Calculated properties

rev-vdW-DF2 run on La1 N3 W1 (space group #6) finished: E_form = -1.28 eV atom⁻¹
r2SCAN run on Br1 Cl3 Cs1 O1 V1 (space group #1) finished: calculated band-gap energy = 1.17 eV
HSE06 run on Ag1 Cr2 O8 Sc1 (space group #119), at 2.5 GPa finished: calculated band-gap energy = 1.95 eV
r2SCAN run on Na4BaAs2 (space group R-3m) finished: hole effective mass (harmonic mean over directions) = 0.697 m0
rVV10 run on B4 Ir2 Ta1 (space group #71), on the lattice of TaCo2B4 finished: density of electronic states g(E) within roughly 0.2 eV on either side of the Fermi level = 0.159 states/eV per atom
HSE06 run on Ru1 Ta2 W2 (space group #2) finished: calculated band-gap energy = 0.00 eV
PBEsol run on AlIrF6 (space group R-3) finished: electron effective mass m* = 3.40 m0
HSE06 run on Pb4 S1 Se2 Te1 (space group #160), at 1.5 GPa (remark: without LO-TO splitting) finished: highest phonon wavenumber at q = 0 (without LO–TO splitting) = 206 cm^-1